First-principles data

nickel monosilicide (NiSi) (Pnma), Mg randomly substituted for Si, mean over directions with stationary atoms, defect-to-lattice-site ratio 6.2:100, or 12% of the silicon positions / r2SCAN + Kubo-Greenwood on PBEsol geometries (remark: a cell changed shape, which a film might not allow) / residual resistivity 53.3 μΩ cm / residual resistivity per defect concentration 8.5 μΩ cm per % of sites
copper (Cu) (Fm-3m), Ga randomly substituted for Cu, c = 2.9/100 per lattice site, no phonons, direction-averaged / PBEsol + Kubo-Greenwood / residual resistivity 2.9 μΩ cm / residual resistivity per defect concentration 1.0 μΩ cm per % of sites